Calculated properties

At the HSE06@PBE level, a 2D form of Cl6GeHg shows an E_vac − E_VBM of 8.42 eV.
At the optB88-vdW level, a 2D form of tetragonal CdMoO6Te (No. 113) (2L) shows an E_vac − E_VBM of 8.28 eV.